Simulation summary

Q: What does r2SCAN with a full core hole give for an O atom (of a hydroxyl; neighbours In at 2.15 Å (which has 5 O), In at 2.18 Å (6 O), In at 2.43 Å (7 O); H at 0.978 Å; 0.98 Å from the defect) at interstitial H (charge +1; as a hydroxyl; nearest metals In at 2.6 Å, In at 2.7 Å, In at 2.8 Å, Ga at 2.8 Å and Zn at 2.9 Å) in a-InGaZnO₄ (cooling rate 270 K/ps) (convolved with a 1 eV broadening function, energies calibrated on the observed peak of ZnO) (remark: not checked against measurements; a learned potential made the glass; includes a lasting rearrangement of the glass)?
A: The peak cross-section of the O K-edge absorption (1st of 2 peaks) is 1.23 Mb and the peak cross-section of the O K-edge absorption (2nd of 2 peaks) is 0.90 Mb.

Q: What does a collision-limit estimate on r2SCAN-D4//PBE0-D3(BJ) give for the gas-phase reaction Ca(OiPr)2 → Ca(OiPr) + OiPr (remark: not checked against measurements)?
A: The log10 of an upper bound on the high-pressure rate constant in s⁻¹ (200 °C) is -24.4, the log10 of an upper bound on the high-pressure rate constant in s⁻¹ (300 °C) is -16.9 and the log10 of an upper bound on the high-pressure rate constant in s⁻¹ (400 °C) is -11.6.

Q: What does r2SCAN+rVV10 give for the band of the Ga-Cl stretch of Cl bonded to Ga (one mode per cell) at the reacting site after the step HfCl4 → HfCl3* + Cl* on bare GaAs(110) (1.4 nm² cell) (remark: the product may have lower forms)?
A: The mean length of the stretching bonds is 2.194 Å and the Cartesian force constant between the bond's two atoms (along the bond) is 10.2 eV/Å².

Task: estimate the GGA-PBEsol result for the band of the torsion of OH bonded to Sn (3 modes per cell) on hydroxylated rutile SnO2(110), with 4.7 terminal OH and 4.7 bridging OH per nm² (1.3 nm² cell) (remark: not checked against measurements).
Answer: infrared intensity (per cell, field normal to the surface) 57 km/mol

Q: What does HSE06 (partly with r2SCAN force constants) + T-matrix and Boltzmann transport give for Cu replacing Al in AlAs (1×10²⁰ cm⁻³ of defects in the -2 charge state, neglecting phonon-carrier scattering) (remark: the same calculation in r2SCAN missed its lab check on dopants that give free carriers; the defect's scattering is probably a little low)?
A: The mean phonon-defect scattering rate from the force-constant change alone (0.5 THz) is 0.0075 ns⁻¹, the mean phonon-defect scattering rate from the force-constant change alone (1 THz) is 0.13 ns⁻¹, the mean phonon-defect scattering rate from the force-constant change alone (1.5 THz) is 0.88 ns⁻¹, the mean phonon-defect scattering rate from the force-constant change alone (2 THz) is 6.1 ns⁻¹, the mean phonon-defect scattering rate from the force-constant change alone (3 THz) is 62 ns⁻¹ and the mean phonon-defect scattering rate from the force-constant change alone (4 THz) is 51 ns⁻¹.

Task: estimate the PBEsol on r2SCAN geometries result for Pt-site Te at the energy barrier top for 1/6[112̄] shear on (111) in cubic Pt (Fm3̄m) (remark: not checked against measurements).
Answer: segregation energy (on the site nearest the fault plane, negative if bound) -0.313 eV

Q: What does LAK on r2SCAN geometries give for an O atom (bonded to 2 In and 2 Ga; 3.68 Å from the defect) at interstitial H (charge +1; as a hydroxyl; nearest metals Zn at 2.3 Å, In at 2.4 Å, Ga at 2.5 Å, Zn at 2.7 Å and In at 3.0 Å) in amorphous oxide with a metal composition of In:Ga:Zn = 4:2:3 (remark: such values missed their lab check; a learned potential made the glass; includes a lasting rearrangement of the glass)?
A: The quadrupole coupling C_Q of ¹⁷O is 3.33 MHz.

Task: estimate the r2SCAN+rVV10 result for a vacuum-separated HfO₂ (1̄11) slab containing 2 cation layers and constructed from the monoclinic structure (space group P21/c) (after adsorption of 4 H₂O per 44 Å² on each of the two surfaces) (remark: not checked against measurements).
Answer: effective coordination number in cation layer 1 (counted from the surface, mean of both faces) 6.7

Q: What does r2SCAN+rVV10 give for the etch step (*Si)GeF3 + HF(g) → *SiH + GeF4(g) (HF breaking the last Ge-Si back bond; once the site has reacted with 2 F2) on Si₀.₅Ge₀.₅(100) 2×1 with a single F bonded to each dimer atom (initial Ge site coordination: 3 F at 1.70/1.74/1.75 Å + 1 Si at 2.38 Å, A_cell = 1.22 nm²) (remark: one random arrangement of the alloy)?
A: The zero-point correction to the activation barrier (from the adsorbed state) is -0.15 eV, the zero-point correction to the transition-state energy (relative to the separated reactants) is -0.08 eV, the zero-point correction to the adsorption energy before reaction is 0.07 eV and the zero-point correction to the reaction energy (from the separated reactants to the separated products) is 0.00 eV.

Q: What does r²SCAN give for interstitial H in HfZrO4 (Pc) (polar orthorhombic phase, Hf and Zr in alternate (001) planes, charge +1, C1 symmetry, local vibrational mode: the 3rd highest of 3, a bend or wag of H across its bond to O) (remark: may lie within the host's longitudinal optical band)?
A: The harmonic wavenumber is 827 cm-1 and the harmonic wavenumber (¹⁸O in place of ¹⁶O at an O 0.97 Å from the defect's H) is 825 cm-1.

Task: estimate the RPBE//r2SCAN+rVV10 result for the reaction Al(HCOO)2* + F* → Al vacancy + AlF(HCOO)2(g) at a top Al atom (originally bonded to 3 F and 3 O) on (0001) surface of fluorinated α-Al₂O₃, 10.2 F atoms/nm² (rebuilt surface geometry, in-plane cell area 1.37 nm²) (remark: not checked against measurements; the starting site has a lower form; the surface has many rebuilt forms, and lower ones may exist).
Answer: desorption energy of the etch product 3.43 eV

Q: What does r2SCAN+rVV10 with HSE06 band edges give for C on O's site in alpha-SnO (P4/nmm) (in the growth that favours it most, with chemical potentials relative to the elements of 0 eV for C and -2.93 eV for O) (remark: an unsure finite-size correction; not checked against measurements)?
A: The formation energy with Fermi level at valence band top (charge -1) is 3.53 eV, the formation energy with Fermi level at valence band top (charge -2) is 3.72 eV and the formation energy with Fermi level in mid gap is 3.39 eV.

Q: What does transition-state theory on r2SCAN+rVV10 give for the reaction N-GaMe2* + NH3 → N-GaMe(NH2)* + CH4 (co-reactant's ligand exchange; following N-H* + GaMe3 → N-GaMe2* + CH4; the grafted Ga is bonded to one N and one NH2 of the surface) on β-Si₃N₄(0001) with 6.0 surface NH₂ and 6.0 surface NH species per square nanometre (1.50 nm² supercell) (remark: this method missed its lab check on barriers)?
A: The log10 of the rate constant of crossing the barrier in s⁻¹ (from the adsorbed state, 300 °C) is 1.0 and the log10 of the rate constant of crossing the barrier in s⁻¹ (from the adsorbed state, 400 °C) is 2.9.

Q: What does r2SCAN on r2SCAN+rVV10 geometries give for a free-standing (100) film of 6 cation layers cut from rutile (P42/mnm) TiO2 (2×2 cell, with 3 H2O taken up on each face per 54 Å² cell) (remark: not checked against measurements; these methods wrongly put other TiO2 phases below rutile)?
A: The energy relative to the bulk rutile (P42/mnm) phase and free H2O at 0 K is -13.5 meV per cation.

Q: What does PBE0-D3(BJ)//ωB97X-D3(BJ) give for the gas-phase dissociation Ir(EtCp) → Ir + EtCp (remark: not checked against measurements; includes a large, rough spin-orbit shift)?
A: The bond dissociation energy at 0 K is 2.92 eV.

Task: estimate the PBE0-D3(BJ) result for the gas-phase reaction Ge(OEt)2 → Ge(OH)(OEt) + C2H4.
Answer: magnitude of the transition state's imaginary frequency 1852 cm-1, C-H distance in the transition state (breaking bond) 1.354 Å, O-C distance in the transition state (breaking bond) 1.938 Å and O-H distance in the transition state (forming bond) 1.303 Å